formula, symmetry, functional, formation energy [eV per atom], measured
Cd3Cs2Te4, Ibam, r²SCAN, -0.89, -
Cs2Ag3F6, C2/m, r2SCAN+rVV10, -1.90, -
SrBe2As2, P-3m1, r²SCAN, -0.73, -
LiBF4, C2221, r²SCAN, -3.17, "LiBF4 (orthorhombic): formation enthalpy -1876 kJ/mol, or -3.241 eV/atom (298.15 K)"
Al6LuGd, Fm-3m, r²SCAN, -0.43, -
Bi2Ca2Ba, P-3m1, GGA-PBE, -0.94, -
CuZnGa4S8, P1, r²SCAN, -0.75, -
Ta4HgSe2, I4/mmm, r2SCAN+rVV10, -0.45, -
Zr3O5(SO4), P-3, r²SCAN, -3.00, -
Te, Immm, GGA-PBE, 0.09, "Te (amorphous): formation enthalpy 2.7 kcal/mol (298 K, amorphous precipitate)"
L12 Pt3Pu, -, r²SCAN, -0.87, "formation enthalpy -219 kJ/mol, or -0.568 eV/atom (298 K, Knudsen effusion mass spectrometry)"
NaAu2Sn, Cmcm, r²SCAN, -0.27, -
Gd8O8Br3, C2/m, r2SCAN+rVV10, -3.12, -
TiAgRbF6, P312, r²SCAN, -3.04, -
FeNiLiCl6, Pnn2, r2SCAN+U, -1.22, -
SrZnSb2, Pnma, r²SCAN, -0.69, -
Ba6LiSbN2, P-6m2, r2SCAN+rVV10, -0.72, -
Rh2Os9Ta9, I4/m, GGA-PBE, -0.31, -
Cl2·H2O, P21, r²SCAN, -0.64, -
Pt2YbSi2, P4/nmm, r²SCAN, -1.08, -
Ni3Mg4O8, I4/mmm, r2SCAN+U+rVV10, -2.15, -
UAuRbNTe, P4/nmm, r²SCAN, -1.16, -
TcOF2, Cc, r²SCAN, -2.13, -
CoFeS4, P21/c, r2SCAN+rVV10, -0.52, -
BePbBaO4, Pnma, r²SCAN, -2.14, -
Ir2ULi, Fm-3m, GGA-PBE, -0.36, -
Fe2RbSe3, Cmcm, r²SCAN, -0.81, -
CsSi2BO6, Cc, r²SCAN, -2.78, -
Rb2NiPdF6, R3m, r2SCAN+U, -2.37, -
Be2MgF6, C2, r2SCAN0, -3.65, -
AlK3H6, Fm-3m, HSE, -0.24, -
CrRbI3, P-1, r2SCAN+rVV10, -1.01, -